DFT results

Formula & Symmetry & Functional & Volume [Å³/atom] \\
\hline
Nb4Pd5Pt & Amm2 & r²SCAN & 15.9 \\
NbCoP & #189 & PET-OMat-S (machine-learned potential) & 13.0 \\
PbSiGe3O9 & P-6c2 & MACE-MPA-0 (machine-learned potential) & 13.7 \\
Cu3ScIn2O6 & #12 & optPBE-vdW & 14.0 \\
SrMgGa & #62 & PBEsol & 26.5 \\
Sr3CaAu6Ag2 & #22 & PBEsol & 24.0 \\
Sc4CrCuC4 & #8 & MACE-MPA-0 (machine-learned potential) & 13.5 \\
V2Ga3Si & Fdd2 & r²SCAN & 16.2 \\